Simulation summary

Cu3Au2Zn4 (C2/m) by r²SCAN => absorption of a small sphere in water (400 to 700 nm) 22 μm²/μm³, absorption of a small sphere in water (700 to 1350 nm) 1.2 μm²/μm³
Ti3NbFe4 (P4/mmm) by r²SCAN => absorption of a small sphere in water (400 to 700 nm) 12 μm²/μm³, absorption of a small sphere in water (700 to 1350 nm) 5.8 μm²/μm³
GaAuCl5 (#15) by r2SCAN+rVV10 => absorption of a small sphere in water (400 to 700 nm) 4.3 μm²/μm³, absorption of a small sphere in water (700 to 1350 nm) 16 μm²/μm³
Zn4ZrCa3 (#123) by r²SCAN => absorption of a small sphere in water (400 to 700 nm) 25 μm²/μm³, absorption of a small sphere in water (700 to 1350 nm) 6.6 μm²/μm³
Zn4LaSr (#47) by r²SCAN => absorption of a small sphere in water (400 to 700 nm) 39 μm²/μm³, absorption of a small sphere in water (700 to 1350 nm) 4.3 μm²/μm³
ZnCu5Y6 (#65) by r²SCAN => absorption of a small sphere in water (400 to 700 nm) 28 μm²/μm³, absorption of a small sphere in water (700 to 1350 nm) 7.2 μm²/μm³
HfY3As4 (#65) by r²SCAN => absorption of a small sphere in water (400 to 700 nm) 11 μm²/μm³, absorption of a small sphere in water (700 to 1350 nm) 8.5 μm²/μm³
PdFeTi2 (#123) by r²SCAN => absorption of a small sphere in water (400 to 700 nm) 14 μm²/μm³, absorption of a small sphere in water (700 to 1350 nm) 6.1 μm²/μm³
Co3FeLaB (#191) by r²SCAN => absorption of a small sphere in water (400 to 700 nm) 12 μm²/μm³, absorption of a small sphere in water (700 to 1350 nm) 4.8 μm²/μm³
GaNi2Ti2 (#136) by r²SCAN => absorption of a small sphere in water (400 to 700 nm) 12 μm²/μm³, absorption of a small sphere in water (700 to 1350 nm) 3.8 μm²/μm³
LaNiCuSn2 (P4/nmm) by r²SCAN => absorption of a small sphere in water (400 to 700 nm) 19 μm²/μm³, absorption of a small sphere in water (700 to 1350 nm) 6.8 μm²/μm³
In3AgPt2YLa2 (#38) by r²SCAN => absorption of a small sphere in water (400 to 700 nm) 17 μm²/μm³, absorption of a small sphere in water (700 to 1350 nm) 4.5 μm²/μm³
WMo5 (C2/m) by r²SCAN => absorption of a small sphere in water (400 to 700 nm) 8.9 μm²/μm³, absorption of a small sphere in water (700 to 1350 nm) 4.8 μm²/μm³
RhSrGe (#198) by r²SCAN => absorption of a small sphere in water (400 to 700 nm) 23 μm²/μm³, absorption of a small sphere in water (700 to 1350 nm) 7.3 μm²/μm³
ZnIrSc (#63) by r²SCAN => absorption of a small sphere in water (400 to 700 nm) 17 μm²/μm³, absorption of a small sphere in water (700 to 1350 nm) 5.1 μm²/μm³
ScMo (Imma) by r²SCAN => absorption of a small sphere in water (400 to 700 nm) 11 μm²/μm³, absorption of a small sphere in water (700 to 1350 nm) 4.5 μm²/μm³
Zn5Pd3 (#65) by r²SCAN => absorption of a small sphere in water (400 to 700 nm) 25 μm²/μm³, absorption of a small sphere in water (700 to 1350 nm) 3.8 μm²/μm³
CuIrTa (#44) by r²SCAN => absorption of a small sphere in water (400 to 700 nm) 10 μm²/μm³, absorption of a small sphere in water (700 to 1350 nm) 4.4 μm²/μm³
GaCuYCa (#216) by r²SCAN => absorption of a small sphere in water (400 to 700 nm) 16 μm²/μm³, absorption of a small sphere in water (700 to 1350 nm) 10 μm²/μm³
AlZnLaCa (#216) by r²SCAN => absorption of a small sphere in water (400 to 700 nm) 18 μm²/μm³, absorption of a small sphere in water (700 to 1350 nm) 6.7 μm²/μm³
Zn2PdLa (#63) by r²SCAN => absorption of a small sphere in water (400 to 700 nm) 17 μm²/μm³, absorption of a small sphere in water (700 to 1350 nm) 6.0 μm²/μm³
Ni4ZnCu3O12 (#204) by r2SCAN+U => absorption of a small sphere in water (400 to 700 nm) 19 μm²/μm³, absorption of a small sphere in water (700 to 1350 nm) 11 μm²/μm³
Ti4SiN2 (Cmcm) by r²SCAN => absorption of a small sphere in water (400 to 700 nm) 16 μm²/μm³, absorption of a small sphere in water (700 to 1350 nm) 5.3 μm²/μm³
Sn5AsTe4 (#79) by r2SCAN+rVV10 => absorption of a small sphere in water (400 to 700 nm) 8.4 μm²/μm³, absorption of a small sphere in water (700 to 1350 nm) 1.2 μm²/μm³